Simulation summary

r²SCAN on r²SCAN+rVV10 geometries gives a surface Hf atom (bonded to 6 O and H, and to C of the adsorbate; 1.5 Å below the adsorbate-free surface's top heavy atom) beside intact adsorbed HfCp(NMe2)3 on clean monoclinic HfO2(-111) surface (adsorbed at an areal density of 0.76/nm²) a ground-state partial charge on Hf from Bader analysis of 2.60 e and a final-state Bader charge of Hf, including the core-hole charge of 2.73 e.